Calculated properties

DFT-PBEsol run on rhombohedral Zn3S2Se (R3m) finished: formation energy = -0.76 eV/atom
DFT-r2SCAN run on TaRuIrAl (Pmmm) finished: formation energy = -0.69 eV/atom
DFT-PBEsol run on Nb3ZnPt4 (I4/mmm) finished: formation energy = -0.53 eV/atom
DFT-r2SCAN run on trigonal ordered LiSr0.5Ca0.5Sb (P-3m1) finished: formation energy = -1.12 eV/atom
PET-OMAD-S (machine-learned potential) run on orthorhombic ordered Al0.25In0.75As0.25Sb0.75 (Pmm2) finished: formation energy = -0.11 eV/atom
WC run on orthorhombic Zr2Ru3PtSi3 (Amm2) (remark: doubtful: it includes the strain energy of another functional's geometry) finished: formation energy = -0.83 eV/atom
DFT-r2SCAN run on orthorhombic SiGe2S6 (Fdd2) finished: formation energy = -0.54 eV/atom
DFT (LDA) run on cubic NbIrNiAl (F-43m) finished: formation energy = -0.53 eV/atom
DFT-PBEsol run on trigonal SnMoS3Te (P3m1) (remark: doubtful: it includes the strain energy of another functional's geometry) finished: formation energy = -0.29 eV/atom
DFT-PBEsol run on TiAu2 (P4/nmm) finished: formation energy = -0.32 eV/atom
r2SCAN+D3(BJ) run on trigonal zinc diiodide (P-3m1) finished: formation energy = -0.81 eV/atom; vs experiment: formation enthalpy = -208 kJ/mol (CdI2 type)
DFT-HSE06 run on Al3BP3Sb (Pmm2) finished: formation energy = -0.30 eV/atom
DFT (LDA) run on monoclinic PbHg2S3 (Cc) (remark: doubtful: it includes the strain energy of another functional's geometry) finished: formation energy = -0.44 eV/atom
r2SCAN+rVV10 run on monoclinic ordered K0.5Na0.5MgSi2O5F (C2/m) finished: formation energy = -3.12 eV/atom
PET-OMat-S (machine-learned potential) run on trigonal Sr2PbSe3 (P-3m1) finished: formation energy = -1.56 eV/atom
DFT-HSE06 run on monoclinic Cd3Ga3Sb3SeS2 (Cm) finished: formation energy = -0.50 eV/atom
DFT-HSE06 run on CaLa (P-6m2) (remark: doubtful: it includes the strain energy of another functional's geometry) finished: formation energy = 0.08 eV/atom
MS-B86bl run on rhombohedral CaFe2HfO6 (R3) (remark: not the ground state) finished: formation energy = -2.17 eV/atom
TPSS run on NiB (Cmcm) finished: formation energy = -0.27 eV/atom; vs experiment: formation enthalpy = -46.4 kJ/mol (orthorhombic, 298 K)
MS1 run on tetragonal Pt5Rh (P4/mmm) finished: formation energy = -0.02 eV/atom
DFT (LDA) run on orthorhombic RbK2F3 (Immm) finished: formation energy = -2.98 eV/atom
RPA@r2SCAN run on rhombohedral TiNbC2 (R3m) finished: formation energy = -0.58 eV/atom
DFT-HSE06 run on tetragonal lanthanum tantalate (P4/nbm) finished: formation energy = -3.33 eV/atom
PET-OMat-S+D3(BJ) (machine-learned potential) run on rhombohedral antimony selenobromide (R3m) finished: formation energy = -0.55 eV/atom